Computed values

Calculations on an Ag dopant on a Mg site (AgMg) in MgCdZnO₃ [C2/m] (sublattice concentration 1/6) with r²SCAN+rVV10 yield a cell spin magnetic moment of 1 μ_B and a largest single-site spin moment (m_max) of 0.430 μ_B.
With DFT-HSE06, we obtain for MgScIrPt [P4mm] a near-Fermi-level density of states (DOS, window half-width ≈ 0.4 eV) of 0.184 states/eV per atom.
Calculations on a Ta₂AlO₆(0 0 1) slab [P4₂/mnm] (13.4 Å thin film) with optB88-vdW (remark: doubtful: it includes the strain energy of another functional's geometry) yield a surface energy per unit area of 2.06 J m-2.
Calculations on a (110) surface slab of MgYAuAg (thickness of about 7 Å, with substitution of the outermost Ag by Hg) with DFT-PBEsol yield an average nearest-neighbour interatomic distance of 2.860 Å, a thickness between the outermost atoms of 5.492 Å and a substituent–host NN distance in the slab of 2.935 Å.
Calculations on a Cl dopant on a Se site (ClSe) (site 1 of 3) in Bi₃AsSe₃ [P2₁/m] (sublattice concentration 1/12) with PET-OMAD-S (machine-learned potential) (remark: doubtful: the cells may differ in a second way, such as a distortion that only some of them made, so their differences needn't come from the stated change) yield a substitutional energy of -1.07 eV.
Calculations on a Mg₃BN₃(1 1 0) slab [P4/mmm] (10.9 Å thin film) with DFT-HSE06 yield a VBM depth below vacuum of 4.26 eV.
With DFT-HSE06, we obtain for CuGa₂AsSe₂ [I4̄m2] a computed widest gap in the density of states around EF of 0.962 eV and a computed energy separation between the highest filled and lowest empty states of 0.962 eV.
Calculations on calcite-type TiBO3 [R-3c] with DFT-HSE06 yield a largest single-site spin moment (m_max) of 0.911 μ_B.
Calculations on SnPtTe4 [P2/m] with RPA@r²SCAN (remark: doubtful: it includes the strain energy of another functional's geometry) yield a formation energy referenced to the P3̄m1 phases of PtTe₂ and SnTe₂ of -5.014 meV/atom.
With MACE-MPA-0 (machine-learned potential), we obtain for Cr₂Pt₆B [Fm3̄m] a Hill shear modulus of 52.86 GPa, a modulus of elasticity (Hill average) of 146.7 GPa, a C11 of 302.5 GPa, a C12 of 173.9 GPa, a C44 of 46.37 GPa and a VRH Poisson's ratio of 0.387.
With PET-OMat-S+D3(BJ) (machine-learned potential), we obtain for ZrBrCl [R3m] a cell volume per atom of 22.7 Å^3/atom.
Calculations on a Pb dopant on a Sn site (PbSn) in Ag₂ZnSnS₄ [I4̄2m] (sublattice concentration 1/4) with DFT-HSE06 yield an a-axis lattice constant of 5.536 Å, a cell length c of 12.22 Å, a mean dopant-site bond length (CN = 4) of 2.509 Å and a per-atom volume change ΔV/V0 of 0.711 %.
With DFT-PBEsol, we obtain for an AgGa₂AsSe₂(1 0 0) slab [I4̄m2] (8.0 Å thin film) a surface energy per unit area of 0.46 J m-2.
With DFT-PBEsol, we obtain for CaLa3Pt2Si2 [Pm] a B0 of 74 GPa.
Calculations on the neutral Zr vacancy (VZr) in ScZrCoSi₂ [C2/m] (30-atom cell, chemical potentials of the pure elements) with optB88-vdW (remark: doubtful: it includes the strain energy of another functional's geometry) yield a formation energy of 3.83 eV.
Calculations on SiGe3C6 [Cm] with DFT-r2SCAN yield a crystallographic density Dx of 5.051 g/cm^3, an average nearest-neighbour interatomic distance of 1.734 Å, an a-axis lattice constant of 10.35 Å, a b of 3.067 Å, a cell length c of 7.546 Å and a conventional unit-cell parameter β of 119.2 °.
Calculations on a Lu dopant on a Hf site (LuHf) (site 2 of 2) in Hf₃N₄ [C2/m] (sublattice concentration 1/12) with N12 (remark: doubtful: it includes the strain energy of another functional's geometry) yield a substitutional energy of 2.09 eV.
Calculations on Al₄C₃ [C2/m] with DFT (LDA) yield a photon energy at which the absorption coefficient reaches 10 μm⁻¹ of 3.324 eV, a R at 589 nm of 26.34 %, a n(589 nm) of 3.108, an extinction coefficient k at 589 nm of 0.009, a n(193 nm) of 2.355 and an extinction coefficient k at 193 nm of 1.993. Experimentally, Al4C3 (phase not stated) has a refractive index of 2.7 (at 589 nm, hexagonal).
Calculations on ordered ScP₀.₅As₀.₅ [P6₃/mmc] with AM05 (remark: doubtful: it includes the strain energy of another functional's geometry) yield a formation energy per atom of -1.45 eV per atom.
Calculations on a Pt dopant on an Ag site (PtAg) in Mo₆CoAg [Pm3̄] (sublattice concentration 1/4) with DFT-HSE06 (remark: doubtful) yield a substitutional energy of -2.49 eV.
Calculations on a neutral Sb vacancy (next to 5 La and 1 Y) in La3YSb4 [Cmmm] (32-atom cell, from the pure elements) with DFT-HSE06 (remark: doubtful: it includes the strain energy of another functional's geometry) yield a formation energy of 3.33 eV.
With HISS, we obtain for Pb₄SnSSe₄ [C2/m] (remark: doubtful) a hole effective mass mh* harmonically averaged over directions of 0.122 m₀.
With DFT-PBEsol, we obtain for the neutral Ir vacancy (VIr) in Mg₂IrAl₃ [R3̄m] (24-atom cell, chemical potentials of the pure elements) a formation energy of 2.35 eV.
Calculations on YRh₂As₂ [P4/nmm] with PET-MAD-S 1.6 (machine-learned potential) yield a Hill shear modulus of 29.62 GPa, a modulus of elasticity (Hill average) of 83.23 GPa, a C11 of 173.3 GPa, a C12 of 124.1 GPa, a C13 of 135.1 GPa and a C33 of 181.0 GPa.
Calculations on neutral Ge on the Sn site (GeSn) in SnSi₅C₄Ge₂ [Pmm2] (supercell of 48 atoms) with DFT-PBEsol yield a near-Fermi-level density of states (DOS, window half-width ≈ 0.4 eV) of 0.162 states/eV per atom.
With DFT-HSE06, we obtain for neutral Co on the Cu site (CoCu) (next to 3 Al, 2 Co, 2 Cu and 2 Ti) in Ti₂CoCu₃Al₂ [Pm] (supercell of 32 atoms) a near-Fermi-level density of states (DOS, window half-width ≈ 0.4 eV) of 0.446 states/eV per atom.
Calculations on a Sb dopant on a Si site (SbSi) (4-fold site) in Zr₂NiSi₂ [C2/m] (sublattice concentration 1/12) with DFT-r2SCAN yield an a-axis lattice constant of 9.870 Å, a b of 3.909 Å, a cell length c of 9.564 Å, a mean dopant-site bond length (CN = 4) of 2.540 Å and a per-atom volume change ΔV/V0 of 2.049 %.
With DFT-HSE06, we obtain for an I dopant on a Te site (ITe) (site 1 of 5) in CdHg₅SeTe₅ [P1] (sublattice concentration 1/10) a computed energy separation between the highest filled and lowest empty states of 0.000 eV.
Calculations on the (100) surface of Cd2SeTe [Pmn21] (8.9 Å film) with DFT (LDA) yield a computed direct band gap of 1.256 eV.
Calculations on Mg3ZnO4 [Imm2] with r²SCAN+D3(BJ) yield a computed direct band gap of 3.470 eV.
With rVV10, we obtain for TaSiTe [P4/nmm] a C33 of 60.94 GPa, a C44 of 8.90 GPa and a VRH Poisson's ratio of 0.277.
Calculations on Ag2HgSiS4 [I-42m] with DFT-r2SCAN yield an average electron effective mass of 0.18 m₀.